At the r²SCAN+rVV10 level, the reaction B-N + HBr → B-Br + H-N of one molecule with one B-N bond in amorphous sp²-bonded BN (at one 1.46 Å bond picked as typical, with the attacked B bonded to 3 N, and the leaving N to 3 B at angles of 121° and 129° to the bond, in the product) (remark: the glass is a bond-switching model; the molecule splits at another bond first; the attacked bond doesn't fully break) shows a Bader charge on B at the site of attack of 2.15 e, a QTAIM charge of the leaving N atom of -1.93 e, an atoms-in-molecules (AIM) net charge of the molecule's bromine of -0.62 e and a partial charge (Bader) on the transferred H of 0.42 e.

At the r²SCAN+rVV10 level, the reaction B-O + HBr → B-Br + H-O of one molecule with one B-O bond in borophosphosilicate glass with three B and two P to 14 Si (modelled as Si28B6P4O75) (at one 1.37 Å bond picked for a low transition state, with the attacked B bonded to 3 O, and the leaving O to 1 B and 1 Si at an angle of 118° to the bond, with the molecule beside it, before it reacts) (remark: the glass is a bond-switching model) shows a Bader charge on B at the site of attack of 2.41 e, a QTAIM charge of the leaving O atom of -1.62 e, an atoms-in-molecules (AIM) net charge of the molecule's bromine of -0.13 e and a partial charge (Bader) on the transferred H of 0.16 e.

At the r²SCAN+rVV10 level, the reaction B-O + H2 → B-H + H-O of one molecule with one B-O bond in B-doped silica glass with B/Si = 4/15 (simulated as Si<sub>30</sub>B<sub>8</sub>O<sub>72</sub>) (at one 1.38 Å bond picked for a low product, with the attacked B bonded to 3 O, and the leaving O to 2 B at an angle of 130° to the bond, before the molecule comes) (remark: the glass is a bond-switching model) shows a Bader charge on B at the site of attack of 2.43 e and a QTAIM charge of the leaving O atom of -1.63 e.